First-principles data

We ran scalar-relativistic r2SCAN on an isolated pair of neutral Sn and Xe atoms (lowest electronic state found, positive if the Xe end is positive) and found that its electric dipole moment at an internuclear distance of 0.35 Å is 4.13 D, its electric dipole moment at an internuclear distance of 0.4 Å is 5.79 D, its electric dipole moment at an internuclear distance of 0.45 Å is 0.91 D, its electric dipole moment at an internuclear distance of 0.5 Å is 0.49 D, its electric dipole moment at an internuclear distance of 0.6 Å is 0.03 D and its electric dipole moment at an internuclear distance of 0.7 Å is 1.02 D.
We ran scalar-relativistic r2SCAN on a free pair of neutral nickel and zinc atoms (lowest electronic state found, positive if the Zn end is positive) and found that its electric dipole moment at an internuclear distance of 1.2 Å is -0.48 D, its electric dipole moment at an internuclear distance of 1.3 Å is -0.88 D, its electric dipole moment at an internuclear distance of 1.4 Å is -1.08 D, its electric dipole moment at an internuclear distance of 1.5 Å is -0.93 D, its electric dipole moment at an internuclear distance of 1.6 Å is -0.82 D and its electric dipole moment at an internuclear distance of 1.8 Å is 0.13 D.
When gaseous Rh(EtCp)(CO) is calculated with ωB97X-D3(BJ), the μ is 2.00 D.
We ran ωB97M-V without VV10//ωB97X-D3(BJ) on gaseous RuCl(NH2) (name: amidochlororuthenium) and found that its dipole moment μ is 3.60 D.